Calculated properties

ωB97M-V//ωB97X-D3(BJ) predicts that the gas-phase dissociation PCl2(SMe)⁻ → PCl(SMe)⁻ + Cl (remark: not checked against measurements) has a dissociation energy at 0 K of 2.69 eV. ωB97M-V//ωB97X-D3(BJ) predicts that the gas-phase dissociation (SiH3)2O⁺ → SiH3 + SiH3O⁺ (rearranged) (remark: not checked against measurements) has a dissociation energy at 0 K of 0.99 eV. ωB97M-V//ωB97X-D3(BJ) gives the gas-phase dissociation RuCpH(CO)2⁺ → RuCp(CO)2⁺ + H (remark: not checked against measurements) a dissociation energy at 0 K of 2.21 eV. ωB97M-V//ωB97X-D3(BJ) predicts that gas-phase cleavage of the parent ion RuF2(OH)⁺ into the fragment ion RuF(OH)⁺ and atomic F (remark: not checked against measurements; a ground state's spin is unsure) has a dissociation energy at 0 K of 3.18 eV. ωB97M-V//ωB97X-D3(BJ) predicts that loss of I⁺ from gas-phase SnH3I⁺ leaving neutral SnH3 (remark: not checked against measurements) has a dissociation energy at 0 K of 3.91 eV. ωB97M-V//ωB97X-D3(BJ) predicts that loss of F⁺ from gas-phase GeF3(OH)⁺ leaving neutral GeF2(OH) (remark: not checked against measurements) has a dissociation energy at 0 K of 10.15 eV. ωB97M-V//ωB97X-D3(BJ) gives the gas-phase dissociation NEtMe⁻ → NEt⁻ + CH3 (parent molecule: ethylmethylaminyl radical) (remark: not checked against measurements) a dissociation energy at 0 K of 3.49 eV. ωB97M-V//ωB97X-D3(BJ) gives the gas-phase dissociation SiH3(dmp)⁺ (rearranged) → SiH2(dmp)⁺ + H (dmp: 3-dimethylaminopropyl) (remark: not checked against measurements) a dissociation energy at 0 K of 0.25 eV. ωB97M-V//ωB97X-D3(BJ) predicts that the gas-phase dissociation TaOBr2⁺ → TaBr2⁺ + O (remark: not checked against measurements) has a dissociation energy at 0 K of 7.08 eV. ωB97M-V//ωB97X-D3(BJ) predicts that WO2H⁻(g) → WO2(g) + H⁻(g) (remark: not checked against measurements; a ground state's spin is unsure; spin-contaminated) has a dissociation energy at 0 K of 4.76 eV. ωB97M-V//ωB97X-D3(BJ) gives the gas-phase dissociation TaHF2⁻ → TaHF + F⁻ (remark: not checked against measurements; a ground state's spin is unsure) a dissociation energy at 0 K of 4.44 eV. ωB97M-V//ωB97X-D3(BJ) gives the gas-phase dissociation In(NHMe)3⁺ → In(NHMe)2 + NHMe⁺ (rearranged) (remark: not checked against measurements) a dissociation energy at 0 K of 1.10 eV. ωB97M-V//ωB97X-D3(BJ) predicts that gas-phase cleavage of the parent ion VBr2⁺ into the fragment ion VBr⁺ and atomic Br (remark: not checked against measurements) has a dissociation energy at 0 K of 2.34 eV. ωB97M-V//ωB97X-D3(BJ) predicts that the gas-phase dissociation SbH2(NEtMe)⁺ → SbH(NEtMe) + H⁺ (remark: not checked against measurements; the ion is at best metastable) has a dissociation energy at 0 K of 8.60 eV. ωB97M-V//ωB97X-D3(BJ) predicts that the gas-phase dissociation TeEtF⁺ → TeF + C2H5⁺ (remark: not checked against measurements) has a dissociation energy at 0 K of 1.88 eV. ωB97M-V//ωB97X-D3(BJ) gives the gas-phase dissociation tBu-dad⁺ → (CH3)3CNCHCNC(CH3)3 + H⁺ (parent molecule: 1,4-di-tert-butyl-1,4-diazabutadiene) (remark: not checked against measurements; the ion is at best metastable) a dissociation energy at 0 K of 9.10 eV.